First-principles data

| formula | space group | case | method | remark | E$_{form}$ [eV] |
|---|---|---|---|---|---|
| triclinic CsP$_{2}$H$_{3}$O$_{6}$ | P-1, triclinic | neutral oxygen vacancy (V$_{O}$) (site 3 of 6), 24-atom cell, from the pure elements | WC | doubtful: it includes the strain energy of another functional's geometry | 4.12 |
| bismuth selenobromide | - | neutral bismuth vacancy (V$_{Bi}$) in a sheet, 36-atom cell, from the pure elements | mBEEF | doubtful: it includes the strain energy of another functional's geometry | 3.99 |
| monoclinic ordered Ge$_{0.25}$Si$_{0.75}$ | Pm, monoclinic | neutral silicon vacancy (V$_{Si}$) (site 11 of 12), 32-atom cell, Ge-rich | LDA | doubtful: it includes the strain energy of another functional's geometry | 3.34 |
| Mg4CdTe5 | R3m | neutral Te vacancy (site 3 of 5), 30-atom cell, from the pure elements | r²SCAN+D3(BJ) | doubtful: it includes the strain energy of another functional's geometry | 4.31 |